Task: estimate the HSE result for vanadium (V, which isn't a vacancy) on Si's site next to interstitial H in 4H-SiC [P63mc] (4H polytype, charge 0, spin 1, on the quasi-cubic site of Si, about Cs symmetry, nucleus: Si with 4 C at 1.84 to 1.90 Å, 3.15 Å from the atom with the most spin, mean of 2 alike) (remark: the isotropic part lacks core polarization).
Answer: A_iso(²⁹Si) -7.07 MHz and ²⁹Si anisotropic hyperfine parameter b (with A∥ = a + 2b) -0.58 MHz